Within r2SCAN meta-GGA, an O atom (bonded to 3 In and 1 Ga at 1.92 to 2.41 Å) in low-density amorphous InGaZnO₄ (4.75 g/cm³) (defect-free quenched configuration #5) (remark: such values missed their lab check; a learned potential made the glass) is found to have a ¹⁷O NMR quadrupolar coupling parameter C_Q of -2.93 MHz and a quadrupole asymmetry parameter η of 0.53.